AlSc₂N₃ [No. 164]
functional: PET-OMAD-S (machine-learned potential)
lattice thermal conductivity at 300 K, averaged over x, y and z: 20.44 W m⁻¹ K⁻¹
κ_lat ⊥ c at 300 K: 21.12 W m⁻¹ K⁻¹
c-axis lattice thermal conductivity at 300 K: 19.06 W m⁻¹ K⁻¹
isotopically pure lattice thermal conductivity κ_pure at 300 K, averaged over x, y and z: 20.44 W m⁻¹ K⁻¹